Calculated properties

Formula & Symmetry & System & Method & Theoretical highest occupied to lowest unoccupied eigenvalue gap [eV] \\
\hline
SnSi$_8$C & P1, #1 & - & GFN1-xTB (tight binding) & 0.000 \\
Zn2SiO4 & I-42d & Te substituting for Zn, 1 in 8 & DD-RSH-CAM & 4.127 \\